First-principles data

Sr2Pt3GaSi4 (space group P-4m2), neutral Ga-on-Si antisite (site 2 of 3), 30-atom cell by GGA-PBEsol → density of states within about 0.4 eV of the Fermi energy 0.385 states/eV per atom
NSr3Zn (space group Pm-3m), V_Zn⁰, 35-atom cell, from the pure elements by HSE (remark: doubtful: it includes the strain energy of another functional's geometry) → E_form 0.38 eV
GaPtS(100) (space group P2_1), 11.0 Å film by HISS → theoretical direct gap E_g,dir 0.968 eV
Co3CuMn4Zn8 (space group Fmmm) by SevenNet-0 (machine-learned potential) → bulk modulus 90 GPa